DFT results

an optimally tuned hybrid (PBE-based, with a spin-orbit correction) run on tetragonal ordered Cd₀.₅Zn₀.₅SiAs₂ (space group I4̄) finished: computed excess of the least direct gap over the band gap, by the optimally tuned hybrid = 0.00 eV
r²SCAN run on cubic Ba₆NpO₈ (space group Fm3̄m) finished: volume = 22 Å³/atom